Simulation summary

formula, space group, case, method, remark, result
"indium gallium oxide (amorphous, 1 In per 1 Ga)", -, "Ga atom (bonded to 5 O; 2.75 Å from the defect) at an O vacancy holding two H (charge +2; as one H on metal and a hydroxyl; the missing O was bonded to 1 In and 2 Ga; nearest metals Ga at 1.6 Å, In at 2.1 Å, Ga at 2.7 Å, Ga at 3.0 Å and In at 3.2 Å)", LAK on r2SCAN geometries, such values missed their lab check; a learned potential made the glass, ⁷¹Ga quadrupolar coupling constant C_Q 20.9 MHz
gas-phase reaction WOF4(py) → WOF4 + pyridine, -, py: pyridine, ωB97M(2)//PBE0-D3(BJ), this method missed its lab check, bond dissociation enthalpy (BDE) at 298 K 119.5 kJ/mol
substitutional nitrogen impurity (N_O) in amorphous In-Ga-Zn-O of composition In:Ga:Zn = 1:2:1, -, "threefold O site in the pristine host, with Ga at 1.86 Å and In at 2.06 and 2.16 Å", DD-PBE0, "a learned potential made the glass; not checked against measurements, and a related check on crystals missed; a single hole may be bound too weakly; one site in one model; may include the glass's own relaxation", transition level ε(+1/0) measured down from the CBM 1.57 eV; transition level ε(0/-1) measured down from the CBM 1.13 eV; transition level ε(+1/0) measured from the VBM 2.20 eV; transition level ε(0/-1) measured from the VBM 2.63 eV
gaseous La(SH), -, name: (sulfanyl)lanthanum, ωB97X-D3(BJ), -, "harmonic vibrational wavenumber (mode 1 of 3, in increasing order) 173 cm⁻¹; harmonic vibrational wavenumber (mode 2 of 3, in increasing order) 374 cm⁻¹; harmonic vibrational wavenumber (mode 3 of 3, in increasing order) 2654 cm⁻¹"
InGaZnO4 in a low-density amorphous state at 4.75 g/cm³, -, "O atom (bonded to 2 In and 1 Ga at 1.82 to 2.24 Å), quenched structure 3, no defects", LAK on r2SCAN geometries, "such values missed their lab check; a learned potential made the glass; the sign means little, as η is near 1", ¹⁷O quadrupolar coupling constant C_Q 4.24 MHz
pair of neutral La and Lu atoms in vacuum, -, "pair energy minus the sum of the isolated-atom energies, lowest state found", scalar-relativistic MP2, not checked against measurements, V(r = 0.6 Å) 2257.6 eV; V(r = 0.7 Å) 1278.6 eV; V(r = 0.8 Å) 751.7 eV; V(r = 0.9 Å) 461.6 eV; V(r = 1 Å) 291.8 eV; V(r = 1.1 Å) 186.8 eV
monoclinic ZrO2, No. 14, "H at an interstitial site complexed with a substitutional N impurity at the O site (H_i–N_O), charge +1, spin 1/2, on the O site with 3 Zr at a mean 2.09 Å, about C1 symmetry, nucleus: O with 3 Zr at 2.05 to 2.20 Å, 2.64 Å from the atom with the most spin", r2SCAN on HSE06 geometries, this charge is never the stable one; in a test radical the isotropic part was over 25% off the all-electron value, isotropic hyperfine parameter a for ¹⁷O -21.6 MHz; ¹⁷O axial hyperfine parameter b with A∥ = a + 2b -11.8 MHz
the gas-phase reaction GaMe2(NEt2) → GaMe2 + NEt2, -, -, r2SCAN-D4//PBE0-D3(BJ), not checked against measurements, bond dissociation enthalpy (BDE) at 298 K 304.9 kJ/mol
gas-phase formation of AlHF2 and BH2F from AlF3 and BH3 via ligand exchange, -, -, ωB97X-D3(BJ), -, S(products) − S(reactants) at 298 K and 1 bar 21.4 J/(mol K); zero-point energy correction to the reaction enthalpy 1.0 kJ/mol
Mo(CH3C(CH2)(CH3)N)((CH3)3CN) adsorbed on Mo(321), -, -, rev-vdW-DF2, -, maximum C-N bond length within the adsorbate 1.51 angstrom
the reaction CH3NH2* → CH3NH* + H* on Ru(10-15), -, -, optB88-vdW//rev-vdW-DF2, not checked against measurements, reaction energy at infinite separation of the adsorbed species -0.53 eV
gas-phase dissociative electron attachment e⁻ + SnH3(tBu) → SnH2(tBu)⁻ + H, -, -, ωB97M-V//ωB97X-D3(BJ), not checked against measurements, thermochemical threshold at 0 K 1.36 eV
pair of neutral O and Ni atoms in vacuum, -, "lowest state found, positive when the dipole vector (− to +) points toward Ni", scalar-relativistic r2SCAN, -, dipole moment at R = 0.9 Å -2.11 D; dipole moment at R = 1 Å -1.00 D; dipole moment at R = 1.1 Å 0.17 D; dipole moment at R = 1.2 Å 1.26 D; dipole moment at R = 1.3 Å 2.21 D; dipole moment at R = 1.4 Å 3.01 D
"F-doped amorphous Ga-Zn-O (one F_O, Ga:Zn = 1:2)", -, O site originally coordinated by two Ga at 1.86 and 1.87 Å and one Zn at 2.00 Å, HSE06 (relaxed in HSE06), a learned potential made the glass; not checked against measurements; one site in one model, "reaction energy for filling the oxygen vacancy with ½F2 (charge state 0 → +1, Fermi level at the CBM, negative if favorable) -3.89 eV; reaction energy for filling the oxygen vacancy with ½F2 (charge state +2 → +1, Fermi level at the CBM, negative if favorable) -4.62 eV"
interstitial H in amorphous In-Ga-Zn oxide (In:Ga:Zn = 2:1:2), -, "161-atom sample no. 1, Fermi level at the conduction band minimum, against ½H2", DFT (r2SCAN), a learned potential made the glass; not checked against measurements, "formation energy of the energetically most favourable site, charge +1 -1.28 eV; energy of formation at the most favourable site (charge -1, only the hydride included at -1) 1.17 eV"
SiC, P63mc, "single Shockley stacking fault (3,1) on (0001), 4H polytype, Zhdanov numbers counted towards the Si face, under 3% tensile strain along the plane's normal, counting the work against that constant stress, repeated every 52 Å", HSE06 on r2SCAN geometries, not checked against measurements, computed band gap of the perfect crystal 2.943 eV
hydroxylated α-Al2O3(0001) slab bearing 15.3 bridging OH per square nanometer of surface, -, "band of the O-H stretch of hydrogen-bonded OH bonded to two Al and Hf (one mode per cell) at the reacting site after the step O-H* + Hf(OMe)4 → O-Hf(OMe)3* + MeOH, 1.4 nm² per periodic cell", r2SCAN+rVV10, such values missed their lab check in r2SCAN+rVV10; the product may have lower forms; rough for a hydrogen-bonded group, ν_anh (Morse estimate) 3427 cm⁻¹
reaction CH2C(CH)CH* → CH2CCH* + CH* on Ru/Si-terminated CsCl-type RuSi(110), -, -, optB88-vdW//rev-vdW-DF2, the same calculation in rev-vdW-DF2 missed its lab check, Ea from the adsorbed reactant 1.05 eV
Mo2N (molybdenum nitride), No. 141, "Ag diffusion via vacancies, Mo-site substitutional–vacancy pair, vacancy also on the Mo site", RPBE on r2SCAN geometries, "not checked against measurements; the host's order may not be its lowest; the perfect host can distort, which makes this less sure; the ideal crystal is unstable in this method; activation energies built on it missed their lab check", 3D migration barrier 3.33 eV; energy of the highest solute–vacancy exchange transition state above the lowest-energy solute–vacancy pair 1.35 eV
reaction [Co(H2O)6]²⁺ + CO3²⁻ ⇌ [Co(CO3)(H2O)4] + 2 H2O in aqueous solution, -, "ligand, in any protonation state: carbonate", PBE0-D3(BJ)/SMD//B3LYP-D4 with 12 explicit outer waters, the same calculation in ωB97M-V/SMD missed its lab check; the method's mean absolute error on like measurements is 2.2 log units, common logarithm of the equilibrium binding constant at 25 °C 9.7
gas-phase reaction AlMe2F → AlMe2 + F, -, -, a collision-limit estimate on PBE0-D3(BJ), not checked against measurements, "log10 k∞ (s⁻¹), upper bound, 200 °C -54.6; log10 k∞ (s⁻¹), upper bound, 300 °C -42.2; log10 k∞ (s⁻¹), upper bound, 400 °C -33.5"
a-SiO2 (4.1 OH/nm²), -, "reaction [C2H3O2]* + Ru(EtCp)2 → EtCp* + [C2H3O2]Ru(EtCp) (Ru(EtCp)2 = bis(ethylcyclopentadienyl)ruthenium) at a full inhibitor layer of acetic acid (bound by AcOH + OH* → C2H3O2* + H2O; 3.4 per nm²), in-plane cell area 1.45 nm²", ωB97M-V//r2SCAN+rVV10, "not checked against measurements; from a constrained structure, not a true saddle; one patch of a glass that a learned potential made; the slab has a lower form", transition-state energy relative to the separated reactants 2.48 eV; activation barrier from the adsorbed state 3.40 eV
Ti(cyclo[CCHCHCHCH])Cl3 adsorbed on Si-terminated C54-TiSi2(111), -, -, rev-vdW-DF2, this method missed its lab check, "formation energy relative to Ti(s), CH4(g), HCl(g) and H2(g) 0.66 eV"
clean Si0.75Ge0.25(001) surface with (2×1) periodicity, -, "reaction SiH3CH3(g) → SiH2CH3* + H* (dissociative adsorption) at the two atoms of one dimer (bare Si and bare Si), in-plane supercell area 2.41 nm²", transition-state theory on rev-vdW-DF2//r2SCAN+rVV10, r2SCAN+rVV10 missed its lab check on barriers; one random arrangement of the alloy, log10(k/s⁻¹) from the adsorbed state at 800 °C 10.2; log10(k/s⁻¹) from the adsorbed state at 1000 °C 10.6